Computed values

* NaO2Br in P21/c, neutral Br vacancy, 32-atom cell, from the pure elements: DFT-HSE06 (remark: doubtful: it includes the strain energy of another functional's geometry) formation energy 1.29 eV
* Cu$_3$AuIn$_8$ in P422: DFT-PBEsol mean atomic volume 19.8 A^3/atom
* Mg$_4$Bi$_2$N in I4/mmm, (100) face, film 8.7 angstroms in thickness: DFT-r2SCAN work function φ 4.22 eV
* Fe2Co2Ni in R3m, (11-20) surface, 7.4 Å film: AM05 (remark: doubtful: it includes the strain energy of another functional's geometry) specific surface energy 3.15 J m⁻²